| formula | symmetry | case | functional | thermopower of the undoped material at 300 K [μV K⁻¹] |
|---|---|---|---|---|
| Na2ZnSn3 intermetallic | No. 8 | temperature: 300, bands: hse06 | Boltzmann transport at a constant relaxation time (r²SCAN's bands fitted to HSE06's, with spin-orbit coupling) | -2 |